Computed values

Q: What does r2SCAN+rVV10 give for Fr2Rb2OAt2 in I4/mmm?
A: The mean Bader basin volume (Fr) is 46.6 Å³, the mean Bader basin volume (Rb) is 28.2 Å³, the mean Bader basin volume (O) is 21.0 Å³ and the mean Bader basin volume (At) is 64.6 Å³.

Task: estimate the r2SCAN+rVV10 result for SrCa5Sb4 in C2/m.
Answer: mean Bader basin volume (Sr) 21.5 Å³, mean Bader basin volume (Ca) 16.9 Å³ and mean Bader basin volume (Sb) 59.7 Å³

Task: estimate the r2SCAN result for Mg2Au3Sn in P4/mmm.
Answer: mean Bader basin volume (Mg) 5.8 Å³, mean Bader basin volume (Au) 26.9 Å³ and mean Bader basin volume (Sn) 20.8 Å³

Q: What does r2SCAN give for MgVNi14 in P4/mmm?
A: The mean Bader basin volume (Mg) is 4.6 Å³, the mean Bader basin volume (V) is 9.2 Å³ and the mean Bader basin volume (Ni) is 11.5 Å³.